DFT results

WNiIr2 intermetallic (Pmmm) was studied in r2SCAN, where its electrons per atom (filled shells, W 5d) equals 4.8, its band centre from the Fermi level (filled shells, W 5d) equals -3.61 eV, its electrons per atom (filled shells, Ni 3d) equals 8.8, its band centre from the Fermi level (filled shells, Ni 3d) equals -1.88 eV, its electrons per atom (filled shells, Ir 5d) equals 7.9 and its band centre from the Fermi level (filled shells, Ir 5d) equals -3.62 eV.
Within r2SCAN, Ca8Ga2Si (calcium gallium silicide) (C2/m) is found to have an electrons per atom (filled shells, Ga 4s) of 1.6, a band centre from the Fermi level (filled shells, Ga 4s) of -5.96 eV, an electrons per atom (filled shells, Ga 4p) of 3.8, a band centre from the Fermi level (filled shells, Ga 4p) of -1.29 eV, an electrons per atom (filled shells, Si 3p) of 4.3 and a band centre from the Fermi level (filled shells, Si 3p) of -1.92 eV.
Within r2SCAN, Ag3In2Sn (Cmcm) is found to have an electrons per atom (filled shells, Ag 4d) of 9.8, a band centre from the Fermi level (filled shells, Ag 4d) of -5.18 eV, an electrons per atom (filled shells, In 5s) of 1.4, a band centre from the Fermi level (filled shells, In 5s) of -5.25 eV, an electrons per atom (filled shells, In 5p) of 2.1 and a band centre from the Fermi level (filled shells, In 5p) of -3.13 eV.
Within r2SCAN, K2TlRhF6 (potassium thallium rhodium fluoride) (Fm-3m) is found to have an electrons per atom (filled shells, K 3p) of 6.0, a band centre from the valence band top (filled shells, K 3p) of -13.32 eV, an electrons per atom (filled shells, Tl 6s) of 1.8, a band centre from the valence band top (filled shells, Tl 6s) of -2.77 eV, an electrons per atom (filled shells, Tl 6p) of 0.4 and a band centre from the valence band top (filled shells, Tl 6p) of -4.92 eV.
calcium metavanadate (C222) was studied in r2SCAN, where its electrons per atom (filled shells, V 3d) equals 2.9, its band centre from the valence band top (filled shells, V 3d) equals -3.16 eV, its electrons per atom (filled shells, O 2p) equals 4.8 and its band centre from the valence band top (filled shells, O 2p) equals -2.15 eV.
K2As2P (Fmmm) was studied in r²SCAN+rVV10, where its electrons per atom (filled shells, K 3p) equals 6.0, its band centre from the valence band top (filled shells, K 3p) equals -14.76 eV, its electrons per atom (filled shells, As 4s) equals 1.7, its band centre from the valence band top (filled shells, As 4s) equals -10.86 eV, its electrons per atom (filled shells, As 4p) equals 3.7 and its band centre from the valence band top (filled shells, As 4p) equals -3.04 eV.
Within r²SCAN+U, BaMnP2O7 (P2_1/c) is found to have an electrons per atom (filled shells, O 2p) of 5.1 and a band centre from the valence band top (filled shells, O 2p) of -3.81 eV.
ScFe2RuC (scandium iron ruthenium carbide) (P4/mmm) was studied in r2SCAN, where its electrons per atom (filled shells, Sc 3d) equals 1.8, its band centre from the Fermi level (filled shells, Sc 3d) equals -2.10 eV, its electrons per atom (filled shells, Fe 3d) equals 6.7, its band centre from the Fermi level (filled shells, Fe 3d) equals -2.26 eV, its electrons per atom (filled shells, Ru 4d) equals 7.2 and its band centre from the Fermi level (filled shells, Ru 4d) equals -2.70 eV.
Within r2SCAN, Sr2Zn3(PO4)2(TeO3)2 (P2_1/c) is found to have an electrons per atom (filled shells, Zn 3d) of 9.9, a band centre from the valence band top (filled shells, Zn 3d) of -4.04 eV, an electrons per atom (filled shells, P 3p) of 1.0, a band centre from the valence band top (filled shells, P 3p) of -5.01 eV, an electrons per atom (filled shells, Te 5s) of 1.4 and a band centre from the valence band top (filled shells, Te 5s) of -7.81 eV.
Within r2SCAN, PtSbS (P2_13) is found to have an electrons per atom (filled shells, Pt 5d) of 8.9, a band centre from the Fermi level (filled shells, Pt 5d) of -4.12 eV, an electrons per atom (filled shells, Sb 5s) of 1.7, a band centre from the Fermi level (filled shells, Sb 5s) of -9.91 eV, an electrons per atom (filled shells, Sb 5p) of 2.9 and a band centre from the Fermi level (filled shells, Sb 5p) of -4.64 eV.
Within r2SCAN, La3Au2Ga3 intermetallic (Cmcm) is found to have an electrons per atom (filled shells, Ga 4s) of 1.2, a band centre from the Fermi level (filled shells, Ga 4s) of -6.13 eV, an electrons per atom (filled shells, Ga 4p) of 2.3 and a band centre from the Fermi level (filled shells, Ga 4p) of -1.86 eV.
Within r²SCAN+rVV10, Tl2CdSiSe4 (I-42m) is found to have an electrons per atom (filled shells, Se 4p) of 4.6 and a band centre from the valence band top (filled shells, Se 4p) of -2.31 eV.
RbMnZrF7 (rubidium manganese zirconium fluoride) (Cmcm) was studied in r²SCAN+U, where its electrons per atom (filled shells, F 2p) equals 5.6 and its band centre from the valence band top (filled shells, F 2p) equals -3.80 eV.
Within r²SCAN+rVV10, C5H5O2N3 (P2_1/m) is found to have an electrons per atom (filled shells, C 2p) of 2.4, a band centre from the valence band top (filled shells, C 2p) of -5.23 eV, an electrons per atom (filled shells, H 1s) of 0.7, a band centre from the valence band top (filled shells, H 1s) of -5.70 eV, an electrons per atom (filled shells, O 2p) of 4.6 and a band centre from the valence band top (filled shells, O 2p) of -3.38 eV.
Within r2SCAN, Mg3Pd12Al intermetallic (P4/mmm) is found to have an electrons per atom (filled shells, Pd 4d) of 9.4, a band centre from the Fermi level (filled shells, Pd 4d) of -2.63 eV, an electrons per atom (filled shells, Al 3p) of 1.9 and a band centre from the Fermi level (filled shells, Al 3p) of -3.92 eV.
Ce3Pm4YN8 (cerium promethium yttrium nitride) (R-3m) was studied in r2SCAN, where its electrons per atom (filled shells, Y 4d) equals 1.4, its band centre from the Fermi level (filled shells, Y 4d) equals -2.77 eV, its electrons per atom (filled shells, N 2p) equals 4.0 and its band centre from the Fermi level (filled shells, N 2p) equals -2.79 eV.
BiNb3(PO4)6 (R3) was studied in r2SCAN, where its electrons per atom (filled shells, Bi 6s) equals 1.9, its band centre from the valence band top (filled shells, Bi 6s) equals -6.96 eV, its electrons per atom (filled shells, Bi 6p) equals 1.1, its band centre from the valence band top (filled shells, Bi 6p) equals -5.01 eV, its electrons per atom (filled shells, Nb 4d) equals 2.5 and its band centre from the valence band top (filled shells, Nb 4d) equals -5.11 eV.
Within r2SCAN, Pd5Cu2Bi intermetallic (I4/mmm) is found to have an electrons per atom (filled shells, Bi 6p) of 3.0 and a band centre from the Fermi level (filled shells, Bi 6p) of -4.56 eV.
Al2AmCmO6 (Imm2) was studied in r2SCAN, where its electrons per atom (filled shells, Cm 6d) equals 1.2, its band centre from the valence band top (filled shells, Cm 6d) equals -4.65 eV, its electrons per atom (filled shells, Cm 5f) equals 7.1, its band centre from the valence band top (filled shells, Cm 5f) equals -2.34 eV, its electrons per atom (filled shells, O 2p) equals 5.0 and its band centre from the valence band top (filled shells, O 2p) equals -4.23 eV.
Within r2SCAN, Y4NiSn8 (Pmm2) is found to have an electrons per atom (filled shells, Sn 5p) of 2.7 and a band centre from the Fermi level (filled shells, Sn 5p) of -2.76 eV.
Within r²SCAN+U, NaMn2Mo2O10H3 (C2/m) is found to have an electrons per atom (filled shells, H 1s) of 0.3 and a band centre from the valence band top (filled shells, H 1s) of -7.81 eV.
Within r2SCAN, copper metagermanate (P2_1/c) is found to have an electrons per atom (filled shells, O 2p) of 5.1 and a band centre from the valence band top (filled shells, O 2p) of -3.84 eV.
Ti6RhSe2 (titanium rhodium selenide) (P-62m) was studied in r2SCAN, where its electrons per atom (filled shells, Ti 3d) equals 3.0, its band centre from the Fermi level (filled shells, Ti 3d) equals -1.67 eV, its electrons per atom (filled shells, Rh 4d) equals 8.2, its band centre from the Fermi level (filled shells, Rh 4d) equals -3.68 eV, its electrons per atom (filled shells, Se 4p) equals 4.5 and its band centre from the Fermi level (filled shells, Se 4p) equals -5.86 eV.
Within r2SCAN, BaFeRhAs2 (barium iron rhodium arsenide) (I-4m2) is found to have an electrons per atom (filled shells, As 4s) of 1.7, a band centre from the Fermi level (filled shells, As 4s) of -11.69 eV, an electrons per atom (filled shells, As 4p) of 4.0 and a band centre from the Fermi level (filled shells, As 4p) of -3.79 eV.